Computed values

## rhombohedral LaAlO3 (R-3c), Br migration by the interstitial mechanism, path: the lowest for long-range travel, charge -1
r²SCAN results
remark: rough, as the host's stress is far from linear; a rival form or path lies close; an unconfirmed saddle; not checked against measurements
ΔP_min, lowest principal value of the transition-state elastic dipole tensor less the orientational average of the ground-state one (P > 0 for expansion): -2.2 eV
intermediate principal component of the activation elastic dipole, saddle point minus orientation-averaged ground state (positive if it expands the crystal): 2.3 eV
largest principal value of the saddle-point elastic dipole tensor relative to the orientationally averaged ground-state dipole tensor (positive for lattice expansion): 3.1 eV

## GaP (gallium phosphide), Sn hopping between interstitial positions, path: the lowest for long-range travel, charge +2
HSE results
remark: a rival form or path lies close; not checked against measurements
ΔP_min, lowest principal value of the transition-state elastic dipole tensor less the orientational average of the ground-state one (P > 0 for expansion): -3.7 eV
intermediate principal component of the activation elastic dipole, saddle point minus orientation-averaged ground state (positive if it expands the crystal): 0.4 eV
largest principal value of the saddle-point elastic dipole tensor relative to the orientationally averaged ground-state dipole tensor (positive for lattice expansion): 2.0 eV

## bixbyite scandium oxide, Ti hopping between interstitial positions, path: the lowest for long-range travel, charge +2
HSE results
remark: the supercell may bias an open shell's anisotropy; not checked against measurements
ΔP_min, lowest principal value of the transition-state elastic dipole tensor less the orientational average of the ground-state one (P > 0 for expansion): -11.7 eV
intermediate principal component of the activation elastic dipole, saddle point minus orientation-averaged ground state (positive if it expands the crystal): 2.9 eV
largest principal value of the saddle-point elastic dipole tensor relative to the orientationally averaged ground-state dipole tensor (positive for lattice expansion): 17.8 eV

## rutile GeO2 (P42/mnm), V migration by the interstitial mechanism, path: the lowest for long-range travel along one line, charge +2
r²SCAN results
remark: the supercell may bias an open shell's anisotropy; not checked against measurements
ΔP_min, lowest principal value of the transition-state elastic dipole tensor less the orientational average of the ground-state one (P > 0 for expansion): -3.3 eV
intermediate principal component of the activation elastic dipole, saddle point minus orientation-averaged ground state (positive if it expands the crystal): 2.3 eV
largest principal value of the saddle-point elastic dipole tensor relative to the orientationally averaged ground-state dipole tensor (positive for lattice expansion): 11.3 eV